First-principles data

compound & space group & case & theory & remark & solute–vacancy binding energy (positive = attractive) [eV] \\
\hline
AlOs & Pm-3m, cubic & scandium diffusion by exchange with a vacancy, substituting for Al, as a complex with a vacant Al site & optB86b-vdW on r²SCAN geometries & not checked against measurements; in the lowest pair an atom of Os has filled the Al vacancy and left its own site empty & 0.18 \\
HfN & Fm-3m & Pd migration by the vacancy mechanism, on N's site, paired with a vacancy of N & PBEsol on r²SCAN geometries & not checked against measurements & 0.05 \\
NbB2 & P6/mmm & Sn migration by the vacancy mechanism, on Nb's site, paired with a vacancy of Nb & PBEsol on r²SCAN geometries & not checked against measurements & 0.41 \\
Ta2C (ditantalum carbide) & P-3m1, trigonal & zirconium diffusion by exchange with a vacancy, substituting for Ta, as a complex with a vacant Ta site & RPBE on r²SCAN geometries & not checked against measurements & 0.33 \\